Simulation summary

Q: What does r2SCAN+rVV10 give for a cubic HfO2 (111) slab model (space group P-43m, 5 cation layers, no substrate) (at +1.5% biaxial strain, bare, held to its symmetry) (remark: not checked against measurements)?
A: The in-plane stress along the cell's 7.27 Å edge (of the equally strained bulk crystal, positive if tensile) is 4.19 GPa, the in-plane stress perpendicular to the cell's 7.27 Å edge (of the equally strained bulk crystal, positive if tensile) is 4.20 GPa and the in-plane shear stress magnitude along the cell's 7.27 Å edge (of the equally strained bulk crystal) is 0.00 GPa.